r²SCAN predicts that an O atom (bonded to 4 Zn; 2.97 Å from the defect) at an O vacancy holding one H (charge +1; as H on metal; the missing O was bonded to 4 Zn; nearest metals Zn at 1.9 Å, Zn at 2.0 Å, Zn at 2.1 Å, Zn at 3.1 Å and Zn at 3.1 Å) in non-crystalline In-Zn oxide of metal composition In:Zn = 1:5 (remark: not checked against measurements; a learned potential made the glass; without the cell's charged background, about 0.2 eV higher per unit of positive charge; with the core hole its sign may differ) has an O 1s XPS binding energy shift (initial-state approximation) referenced to the mean of all O sites in the defect-free film of 0.12 eV and an initial-state chemical shift of the O 1s XPS binding energy from the same atom's defect-free value of -0.05 eV.